## orthorhombic ordered Ba0.5Sr0.5RuO3 [Imm2, no. 44], -2% biaxial strain in the (001) plane
LDA results
distance from Ru to its farthest first-shell neighbor: 1.965 Å
perpendicular strain ε⊥ along the (001) normal: 1.814 %